We ran WC on HfTi3S7O [Amm2] (remark: doubtful: the cell and its end members may not have kept one structure) and found that its excess enthalpy over a mechanical mixture of Cmmm HfTi₃O₈ and Cmmm HfTi₃S₈ is 63.72 meV atom⁻¹.